First-principles data

An F atom (in F5W; bonded to W; F-W 1.87 Å) of the adsorbed product of the step O-H* + WF6 → O-WF5* + HF on hydroxylated (0001) slab of hexagonal La$_2$O$_3$ (OH coverage: 10.0 nm⁻²) (coverage 0.83 per nm²) was studied in r2SCAN ΔSCF on r2SCAN+rVV10 geometries (remark: its lab check passed, but had no case like this; one of several forms of this termination; the surface is metastable, as it has a lower form; the product may have lower forms; a little less sure, as it converged slowly), where its core-level F 1s binding energy (from the vacuum level of the adsorbate-free surface, calibrated to one measured line) equals 688.44 eV.

Within HSE06 ΔSCF on r2SCAN+rVV10 geometries, a surface F atom (bonded to Al; accepting an H bond from N; 0.1 Å below the adsorbate-free surface's top heavy atom; F-Al 1.68 Å) beside intact adsorbed NH3 on AlN(0001), with three F for every four top Al atoms (coverage 1.00 per nm²) (remark: its lab check passed, but had no case like this; the slab has an unscreened polarization field; the slab's own field lowers the top's lines by roughly 0.55 eV against the substrate's; a bond of the surface opens) is found to have a core-level F 1s binding energy (from the vacuum level of the adsorbate-free surface, calibrated to one measured line) of 690.94 eV.

Within PBEsol ΔSCF on r2SCAN+rVV10 geometries, an F atom (bonded to Mo; F-Mo 1.84 Å) of intact adsorbed MoF6 on bare monoclinic HfO2(001) (coverage 0.95 per nm²) (remark: its lab check passed, but had no case like this; the surface is metastable, as it has a lower form; partly dissociated, with a bond stretched by over 18%; at best metastable, as a reacted form is lower; a bond of the surface opens; less sure, as electrons probably drifted into a level that the hole pulls down) is found to have a core-level F 1s binding energy (from the vacuum level of the adsorbate-free surface, calibrated to one measured line) of 690.56 eV.

An F atom (bonded to Mo; F-Mo 1.84 Å; one of 2 alike) of intact adsorbed MoF6 on clean anatase-TiO$_2$(101) slab (coverage 0.86 per nm²) was studied in r2SCAN ΔSCF on r2SCAN+rVV10 geometries (remark: its lab check passed, but had no case like this; at best metastable, as a reacted form is lower), where its core-level F 1s binding energy (from the vacuum level of the adsorbate-free surface, calibrated to one measured line) equals 690.31 eV.

An F atom (in a molecule with no bond to the surface; bonded to C; one of 6 alike) of intact adsorbed hexafluoroacetylacetone (enol) on Si$_3$N$_4$ (amorphous, 4.3 NH$_2$ + 4.3 NH per nm²) (coverage 0.86 per nm²) was studied in HSE06 ΔSCF on r2SCAN+rVV10 geometries (remark: its lab check passed, but had no case like this; one small patch, and a learned potential made the glass; the surface is metastable, as it has a lower form; at best metastable, as a reacted form is lower; less sure, as electrons probably drifted into a level that the hole pulls down), where its core-level F 1s binding energy (from the vacuum level of the adsorbate-free surface, calibrated to one measured line) equals 693.00 eV.

An F atom (bonded to Si, and to Mo of the surface) of intact adsorbed SiMe3F on clean (110) surface of molybdenum (coverage 0.89 per nm²) was studied in r2SCAN ΔSCF on r2SCAN+rVV10 geometries (remark: its lab check passed, but had no case like this; at best metastable, as a reacted form is lower), where its core-level F 1s binding energy (from the Fermi level, calibrated to one measured line) equals 686.59 eV.

Within r2SCAN ΔSCF on r2SCAN+rVV10 geometries, an F atom (bonded to B, and to W of the surface; one of 3 alike) of intact adsorbed BF3 on clean (110) surface of tungsten (coverage 0.88 per nm²) (remark: its lab check passed, but had no case like this) is found to have a core-level F 1s binding energy (from the Fermi level, calibrated to one measured line) of 686.11 eV.

Within r2SCAN ΔSCF on r2SCAN+rVV10 geometries, an F atom (bonded to Al of the surface; one of 2 alike) of reacted MoF6 (split into F4Mo (on Al) and 2 × F (on Al)) on clean (111) surface of aluminum (coverage 0.91 per nm²) (remark: its lab check passed, but had no case like this; other products may be lower) is found to have a core-level F 1s binding energy (from the Fermi level, calibrated to one measured line) of 683.69 eV.

Within HSE06 ΔSCF on r2SCAN+rVV10 geometries, a surface F atom (bonded to Si, and to Al of the adsorbate; 0.5 Å below the adsorbate-free surface's top heavy atom) beside intact adsorbed AlMe2Cl on amorphous SiO2 with 4.1 F per nm² (coverage 0.69 per nm²) (remark: its lab check passed, but had no case like this; one small patch, and a learned potential made the glass; the surface is metastable, as it has a lower form; at best metastable, as a reacted form is lower) is found to have a core-level F 1s binding energy (from the vacuum level of the adsorbate-free surface, calibrated to one measured line) of 694.32 eV.

Within HSE06 ΔSCF, an added F atom (bonded to 1 Si at 1.70 Å and 1 Al at 1.82 Å with an angle of 112°; 0.6 Å into the amorphous Al2O3 from the interface) at an O vacancy with added 2 F (charge 0; 0.2 Å into the amorphous Al2O3 from the interface) in a stack of amorphous Al$_2$O$_3$/amorphous SiO$_2$ heterostructure (remark: atoms' shifts narrowly missed their lab check; one small model of the interface) is found to have a core-level F 1s binding energy (from the valence band maximum of amorphous Al2O3, calibrated to one measured line) of 685.47 eV.

Within PBEsol ΔSCF on r2SCAN+rVV10 geometries, an F atom (bonded to S; F-S 1.57 Å; one of 2 alike) of intact adsorbed SF4 on Ir(111), with a quarter layer of O in fcc hollows (2×2) (coverage 0.98 per nm²) (remark: its lab check passed, but had no case like this; at best metastable, as a reacted form is lower) is found to have a core-level F 1s binding energy (from the Fermi level, calibrated to one measured line) of 686.14 eV.

Within HSE06 ΔSCF on r2SCAN+rVV10 geometries, an F atom (bonded to Ge of the surface; one of 2 alike) of the adsorbed product of the step WF5* → WF4* + F* (earlier: WF6 dissociates at its bond to F) on bare Ge(100), with buckled dimers (p(2×2)) (coverage 0.78 per nm²) (remark: its lab check passed, but had no case like this; the product may have lower forms; less sure, as electrons probably drifted into a level that the hole pulls down) is found to have a core-level F 1s binding energy (from the vacuum level of the adsorbate-free surface, calibrated to one measured line) of 688.40 eV.

Within HSE06 ΔSCF on r2SCAN+rVV10 geometries, an F atom (in F6Mo; bonded to Mo, and to Zn of the surface; one of 3 alike) of reacted MoF6 (turned into F6MoO (with O from the slab, on Zn)) on hydroxylated w-ZnO(10$\bar{1}$0), 3.0 OH_t + 3.0 OH_b + 3.0 H$_2$O per nm² (coverage 0.75 per nm²) (remark: its lab check passed, but had no case like this; other products may be lower) is found to have a core-level F 1s binding energy (from the vacuum level of the adsorbate-free surface, calibrated to one measured line) of 689.01 eV.

An F atom (bonded to Cl, and to Zr of the surface; one of 2 alike) of intact adsorbed ClF3 on clean monoclinic ZrO$_2$($\bar{1}$11) slab (coverage 0.75 per nm²) was studied in HSE06 ΔSCF on r2SCAN+rVV10 geometries (remark: its lab check passed, but had no case like this; at best metastable, as a reacted form is lower; less sure, as electrons probably drifted into a level that the hole pulls down), where its core-level F 1s binding energy (from the vacuum level of the adsorbate-free surface, calibrated to one measured line) equals 689.81 eV.

Within HSE06 ΔSCF on r2SCAN+rVV10 geometries, an F atom (in C5H2F6O2; bonded to C; F-C 1.33 Å; one of 3 alike) of reacted hexafluoroacetylacetone (enol) (inserted into a surface Si-Si bond) on fluorine-passivated Si(100)-2×1 surface with a single F on every dimer atom (coverage 0.85 per nm²) (remark: its lab check passed, but had no case like this; other products may be lower) is found to have a core-level F 1s binding energy (from the vacuum level of the adsorbate-free surface, calibrated to one measured line) of 693.76 eV.